formula & symmetry & system & functional & remark & result \\
\hline
TaWS3Se & Cm & sheet, 3 layers & rMS-RPBEl & - & density of states within about 0.2 eV of the Fermi level 0.464 states/eV per atom \\
LaFeSi3 (100) surface & I4mm & film thickness 6.2 Å & r2SCAN & - & mean distance to the nearest neighbour 2.437 Å; distance between the film's outermost nuclei 4.170 Å; shortest distance between two atoms 2.220 Å \\
Zr2Ti2CrN5 & R3m & neutral antisite zirconium on the chromium sublattice, simulation box of 40 atoms & PBEsol & doubtful & net spin moment of the cell 5.68 μB \\
CoAl3 & P-1 & neutral antisite cobalt on the aluminum sublattice (site 1 of 7), 32-site supercell, μ_Co at the Co-rich limit & PBEsol & - & formation energy 0.58 eV \\
ordered Sn0.5Ge0.5C4 & Cm & - & r2SCAN & - & volume 8.5 Å³ per atom \\
CaMnRhP2 & I-4m2 & neutral interstitial oxygen, vs. pure elements, 25 atoms/cell & HSE06 & doubtful: it includes the strain energy of another functional's geometry & formation energy -1.73 eV \\
Cs2LiFeCl6 & - & film with its surfaces parallel to the (110) planes, roughly 14 Å in thickness, outermost Cl sites occupied by F & PBEsol & - & net magnetic moment 0.50 μB per atom \\
Ba3PdSn3 & P-1 & neutral H interstitial, 28-atom cell & vdW-DF2 & - & density of states within about 0.4 eV of the Fermi level 0.567 states/eV per atom \\
Ti3MoRh2 & P4/mmm & - & SevenNet-0 (machine-learned potential) & - & shear modulus (Hill average) 30.35 GPa; Young's modulus (Hill average) 85.99 GPa; elastic constant C11 198.8 GPa; elastic constant C12 160.3 GPa; elastic constant C13 155.1 GPa; elastic constant C33 209.6 GPa \\
arsenic triselenide & C2/m & titanium replacing arsenic (6-fold site), doped with 4.17% titanium & optB88-vdW & doubtful: a missing or small moment may come from starting with too little spin, or none & calculated gap between filled and empty levels 0.000 eV \\
CaAl2Si2-type BaMg2As2 & - & - & HSE12s+SOC & - & calculated smallest direct gap 2.102 eV \\
Ru2CoNi2Al3 & R3m & neutral ruthenium monovacancy (14-fold site), simulation box of 32 atoms & PBEsol+DMFT & - & largest lasting moment of a d shell in the paramagnet 1.737 μB; largest instantaneous moment of a d shell 1.952 μB \\
Ti3VC2N2 & P4/mmm & neutral vanadium monovacancy, vs. pure elements, 32 atoms/cell & TM & doubtful: it includes the strain energy of another functional's geometry & formation energy 4.87 eV \\
RbSbO2 (001) surface & C2/c & film thickness 9.3 Å & HSE12s+SOC & - & ionization potential 4.99 eV \\
RuRhCr2P4 & Pm & - & PBEsol & not the ground state & bulk modulus 191 GPa \\
ringwoodite (magnesium orthosilicate) & - & platinum replacing silicon, sublattice concentration 1/8 & r2SCAN & - & substitution energy 11.20 eV \\